At the PBEsol level, Al-site Ti at the [1-10] symmetric tilt Σ3 (112) grain boundary in CsCl-type IrAl (solute coverage of one atom per 0.88 nm²) (remark: not checked against measurements) shows a Rice-Wang change in work of separation per solute atom, solute left in its as-cleaved position (negative if embrittling) of 0.41 eV.

According to rev-vdW-DF2, BH2N(C(CH3)(NCH3))(CH3) on Ru(0001) has a change in zero-point energy upon adsorption of -0.03 eV, a net atoms-in-molecules (AIM) charge of the adsorbate of -0.55 e, a Δφ on adsorption at 1.02 nm² per adsorbate of -1.37 eV and a highest harmonic vibrational frequency of the adsorbate of 3039 1/cm.

According to r2SCAN+rVV10, the reaction AsH3 → AsH2* + H* (with the H going to the surface's O) on amorphous Al2O3 with 7.2 OH/nm² (supercell area of 1.11 nm²) (remark: one patch of a glass that a learned potential made; the slab has a lower form) has a q_Bader of the reacting Al atom at the transition state of 2.57 e, a q_Bader of the reacting O atom at the transition state of -1.57 e, a q_Bader of the reacting As atom at the transition state of 0.04 e and a q_Bader of the reacting H atom at the transition state of 0.34 e.

At the PBEsol level, a single Rh adatom at an A-type step on Rh(111) shows a d(Rh)_min at the bottom of the step of 2.51 Å, a Bader charge at the foot of the step of 0.00 e and a magnitude of the Hirshfeld spin moment at the step's foot of 0.00 μB.

At the ωB97M-V/SMD//B3LYP-D4 with 12 explicit outer waters plus a DLPNO-CCSD(T) correction found without them level, the solution-phase reaction C3H6O3 + [SiO2(OH)2]²⁻ → H2O + [SiO(C3H4O3)(OH)2]²⁻ (solvent: water) (ligand, in any protonation state: L-lactate) (remark: not checked against measurements, and ωB97M-V/SMD's mean absolute error on binding constants is 1.8 log units) shows a log10(K_eq) at T = 25 °C of 7.1.

At the CCSD(T)//ωB97X-D3(BJ) level, the gas-phase dissociative ionization e⁻ + Te(OMe)2 → Te(OMe) + OCH3⁺ (rearranged) + 2 e⁻ (remark: not checked against measurements) shows a thermodynamic threshold energy at 0 K of 9.60 eV.

At the r2SCAN level, an In atom (bonded to 7 O; to 6 O without the defect; 3.54 Å from the defect) at an O vacancy (charge +2; the missing O was bonded to 2 In and 1 Zn; nearest metals Zn at 2.0 Å, In at 2.4 Å, In at 2.5 Å, In at 3.4 Å and In at 3.5 Å) in amorphous indium gallium zinc oxide with an atomic ratio of In:Ga:Zn = 5:1:3 (remark: such values missed their lab check, which had only other elements; a learned potential made the glass) shows a ¹¹⁵In NMR quadrupolar coupling parameter C_Q of 145 MHz and an asymmetry parameter η of the electric field gradient tensor of 0.61.

According to PBE0-D3(BJ)//ωB97X-D3(BJ), the gas-phase ion-pair formation e⁻ + ZnMe(SiMe3) → Zn(SiMe3)⁺ + CH3⁻ + e⁻ (remark: not checked against measurements) has a thermodynamic threshold energy at 0 K of 8.86 eV.

At the G0W0 from r2SCAN + r2SCAN relaxation energies level, P on the Cu site (PCu) in cuprite (dicopper oxide) (remark: spin-orbit coupling matters here, and is left out; a doubtful quasiparticle; not converged with the cell's size; not checked against measurements) shows a trap level E_t − E_v (2+/+) of -0.18 eV.

At the PBE0-D3(BJ)//ωB97X-D3(BJ) level, the electron-impact fragmentation of SnH2(NH2) gas into the cation SnH(NH2)⁺ and the atomic anion H⁻ (remark: not checked against measurements) shows a thermodynamic threshold energy at 0 K of 9.33 eV.

According to ωB97M-V//ωB97X-D3(BJ), the gas-phase ion-pair formation e⁻ + ZnEt(SH) → Zn(SH)⁻ + C2H5⁺ + e⁻ (remark: not checked against measurements) has a thermodynamic threshold energy at 0 K of 9.12 eV.

At the rev-vdW-DF2//r2SCAN+rVV10 level, the reaction Ti(NMe2)4 → C8H23N4Ti* + H* (by C-H scission; Ti(NMe2)4 = tetrakis(dimethylamido)titanium) on bare Mo(110) (1.12 nm² cell) (remark: r2SCAN+rVV10 missed its lab check on barriers) shows an energy barrier with respect to the adsorbed state of 0.40 eV and an apparent activation energy relative to the separated reactants of -2.70 eV.